When BaSiO3 [R-3m] is calculated with SCAN+rVV10, the V/N is 11.7 A^3/atom.

When a (101)-oriented Mg5Pt3 surface [I4/mcm, no. 140] (film thickness 7.0 Å) is calculated with PET-OMat-S (machine-learned potential), the surface formation energy is 1.04 J/m^2.

We ran SCAN on Sr6N2BiSb [Fm-3m, no. 225] and found that its calculated VBM–CBM gap is 0.48 eV.

When a two-dimensional crystal of ZrTeHI [R3m, no. 160] (N = 2 layers) is calculated with r2SCAN+D3(BJ), the mh* (harmonic average over directions) is 0.689 m_0.

When a (10-10)-oriented Mg3N2 surface [P63/mmc, no. 194] (film thickness 12.0 Å) is calculated with GGA-PBEsol, the ionization potential is 3.43 eV.

We ran GGA-PBEsol on WCr5 [P-1] and found that its N(E) within ~0.4 eV of EF is 0.764 states/eV per atom, its polycrystalline shear modulus in the Voigt-Reuss-Hill approximation is 126.8 GPa, its Hill-averaged Young's modulus is 331.3 GPa, its ν_VRH is 0.306, its longitudinal acoustic velocity (polycrystalline average) is 6.656 km s⁻¹ and its S-wave velocity of the polycrystalline material is 3.518 km s⁻¹.

When Ag on the In site (Ag_In) in ZrZnInAl [Pmmm, no. 47] (1/8 substitution) is calculated with GGA-PBEsol, the energy of substitution is -0.10 eV.

We ran HSEsol on a (11-20)-oriented RbMgSbBr6 surface [P312, no. 149] (film thickness 10.6 Å) (remark: doubtful: it includes the strain energy of another functional's geometry) and found that its surface formation energy is 0.14 J/m^2.

We ran r2SCAN+rVV10 on Ru substituting for Fe in FePd3 [P63/mmc] (1 in 6) (remark: doubtful: it includes the strain energy of another functional's geometry) and found that its energy of substitution is 1.13 eV.

We ran HSE06+D3(BJ) on Nb2S [P4/nmm] and found that its calculated VBM–CBM gap is 0.00 eV.

When a (100)-oriented CeIr2Sn2 surface [P4/nmm, no. 129] (film thickness 4.4 Å) is calculated with HISS, the calculated VBM–CBM gap is 0.00 eV.

When a (11-20)-oriented Ca2NH surface [R-3m, no. 166] (film thickness 3.5 Å) is calculated with HSE, the calculated VBM–CBM gap is 2.10 eV.